Crystal & System & Theory & Remark & Fermi contact term of the ¹¹⁹Sn hyperfine interaction [MHz] & Anisotropic ¹¹⁹Sn hyperfine coupling constant b (A∥ = a + 2b) [MHz] \\
\hline
rutile SnO2 & substitutional Ga on the Sn site, charge 0, spin 1/2, about C2v symmetry, nucleus: Sn with 6 O at 2.05 to 2.09 Å, 3.72 Å from the atom with the most spin, mean of 2 alike & DFT-HSE06 & the isotropic part lacks core polarization & 15.7 & -0.43 \\